* substitutionally doped 2H-WS2 (P63/mmc, Cl on S, site fraction 6.25%, N_Cl = 2.3×10²¹ cm⁻³), bulk vdW solid, neutral dopant array, undoped-host lattice parameters from r2SCAN+rVV10, site point group 3m, SOC off: HSE06 on r²SCAN+rVV10 geometries (remark: not checked against measurements; another form is close in energy, and other methods may prefer it) Fermi energy referenced to the CBM (RBA, dopant-free host, same electron density) 0.273 eV, Fermi-level density of states N(EF) for the same number of electrons in rigid host bands 1.5e+22 per eV per cm³
* InN (P63mc) with Sn on 6.25% of the In sites (2.0×10²¹ cm⁻³), periodic array of neutral dopants, at the undoped r2SCAN lattice, no spin-orbit coupling: r2SCAN (remark: not checked against measurements) εF − εc for the undoped host with a jellium background at matched electron concentration 2.067 eV